Simulation summary

HSE06 with spin–orbit coupling gives electron transport in ordered ZnSe0.875S0.125 (space group F-43m, No. 216) a Seebeck coefficient at 900 K (doping 1e+18 per cm³) of -393 μV/K, a Seebeck coefficient at 900 K (doping 1e+19 per cm³) of -205 μV/K and a Seebeck coefficient at 900 K (doping 1e+20 per cm³) of -70 μV/K.
r2SCAN gives SrP8N14 (space group Cmcm, No. 63) a rms displacement at 298 K (Sr, a) of 0.096 Å, a rms displacement at 298 K (Sr, b) of 0.089 Å, a rms displacement at 298 K (Sr, c) of 0.084 Å, a rms displacement at 298 K (P, a) of 0.054 Å, a rms displacement at 298 K (P, b) of 0.054 Å and a rms displacement at 298 K (P, c) of 0.056 Å.
r²SCAN+rVV10 predicts that Ca(NH3)2(BH4)2 (space group Pbcn, No. 60) has a rms displacement at 298 K (Ca, a) of 0.128 Å, a rms displacement at 298 K (Ca, b) of 0.132 Å, a rms displacement at 298 K (Ca, c) of 0.131 Å, a rms displacement at 298 K (B, a) of 0.148 Å, a rms displacement at 298 K (B, b) of 0.142 Å and a rms displacement at 298 K (B, c) of 0.154 Å.
r²SCAN+rVV10 predicts that ordered Sn0.5Ge0.5S (space group Pmc21, No. 26) (at a temperature of 300 K) has a lattice thermal conductivity within one 100 nm grain (a) of 3.6 W/(m K), a lattice thermal conductivity within one 100 nm grain (b) of 1.3 W/(m K) and a lattice thermal conductivity within one 100 nm grain (c) of 1.0 W/(m K).
r²SCAN+U and HSE06 gives NiMn2(PO4)3 (space group C2, No. 5) a highest polar longitudinal frequency of 1294 cm-1.
HSE06 with spin–orbit coupling gives electron transport in Na2W4O13 (space group C2/m, No. 12) a highest power factor over relaxation time (300 K) of 9.8 ×10¹⁰ W/(m K² s), a highest power factor over relaxation time (600 K) of 19 ×10¹⁰ W/(m K² s) and a highest power factor over relaxation time (900 K) of 26 ×10¹⁰ W/(m K² s).
r2SCAN gives Sr3MnN3 (space group Cmcm, No. 63) (at a temperature of 600 K) a frequency below which heat is carried (50%) of 50 cm-1 and a frequency below which heat is carried (90%) of 180 cm-1.
r2SCAN predicts that B82-Zr2Al (space group P63/mmc) has a mean on site force constant (Zr) of 125 N/m and a mean on site force constant (Al) of 114 N/m.
HSE06 with spin–orbit coupling predicts that electron transport in Mg3V2O8 (space group R-3m, No. 166) (remark: The electrons are so heavy that they may hop rather than move in bands, which the calculation assumes) has a Seebeck coefficient at 900 K (doping 1e+18 per cm³) of -899 μV/K, a Seebeck coefficient at 900 K (doping 1e+19 per cm³) of -701 μV/K, a Seebeck coefficient at 900 K (doping 1e+20 per cm³) of -502 μV/K and a Seebeck coefficient at 900 K (doping 1e+21 per cm³) of -303 μV/K.
r2SCAN gives ZrTiO4 (space group P1) a strongest Raman line of 165 cm-1, a strongest Raman line percent of area of 5, a strongest Raman line efficiency of 130 ×10⁻⁹ per cm per sr, a total Raman efficiency of 2600 ×10⁻⁹ per cm per sr and a mean electronic permittivity of 5.57.
r²SCAN+rVV10 gives CdGa2SnAs4 (space group I-42m, No. 121) a rms displacement along one axis at 298 K (Cd) of 0.118 Å, a rms displacement along one axis at 298 K (Ga) of 0.102 Å, a rms displacement along one axis at 298 K (Sn) of 0.096 Å and a rms displacement along one axis at 298 K (As) of 0.096 Å.
r2SCAN predicts that Heusler ErAu2In has a highest phonon frequency of 136 cm-1, a mean phonon frequency of 80 cm-1, a Debye temperature of the mean phonon frequency of 154 K, a widest phonon gap of 0 cm-1, a zero point energy of 14.9 meV/atom and an isochoric specific heat at 298 K of 0.145 J/(g K).
r2SCAN gives Y2Hf2O7 pyrochlore a mean phonon frequency (Y) of 146 cm-1, a mean phonon frequency (Hf) of 161 cm-1 and a mean phonon frequency (O) of 422 cm-1.
r²SCAN with spin–orbit coupling gives holes in BaGe (space group Cmcm, No. 63) (remark: The undoped crystal's own electrons and holes change the coefficient by 10 μV/K or more up to 10²⁰ per cm³ at 300 K, up to 10²¹ at 600 K and up to 10²¹ at 900 K, and the second set's often at heavier doping and lower temperature too. Those values, of which some even have their sign reversed, hang on the overlap, and on giving electrons and holes the same relaxation time. r2SCAN can close a real gap. HSE06 gives these bands no gap) a Seebeck coefficient at 300 K (doping 1e+18 per cm³) of -9 μV/K, a Seebeck coefficient at 300 K (doping 1e+19 per cm³) of -8 μV/K, a Seebeck coefficient at 300 K (doping 1e+20 per cm³) of -6 μV/K and a Seebeck coefficient at 300 K (doping 1e+21 per cm³) of 8 μV/K.
r²SCAN+rVV10 gives Nb3Te2 (space group I4/mmm, No. 139) a highest mode slope of 1.9 cm-1/GPa, a highest mode Gruneisen parameter of 0.36, a least Gruneisen parameter of modes from 50 cm-1 of 0.36 and a bulk modulus of 51 GPa.
r2SCAN gives lithium sodalite (Li4Al3Si3O12Cl) a nearest neighbours (Si–O) of 1.63 Å, a nearest neighbours (Al–O) of 1.75 Å, a nearest neighbours (Li–O) of 2.01 Å and a nearest neighbours (Li–Cl) of 2.54 Å.